First-principles data

Task: estimate the DFT (PBEsol) result for La2Cu3Ga6 in P-62m.
Answer: lowest optical phonon at the zone centre (negative if imaginary) 67.07 cm⁻¹

Q: What does rVV10 give for Pt₂Sn₂SSe₇ in Cm?
A: The lowest optical phonon at the zone centre (negative if imaginary) is 62.33 cm⁻¹.

Q: What does SevenNet-l3i5+D3(BJ) (machine-learned potential) give for ZrSn2S2Se4 in C2/m?
A: The lowest optical phonon at the zone centre (negative if imaginary) is 52.25 cm⁻¹.

Q: What does MACE-MPA-0 (machine-learned potential) give for Fe9PtPd2 in P-3m1?
A: The lowest optical phonon at the zone centre (negative if imaginary) is 71.44 cm⁻¹.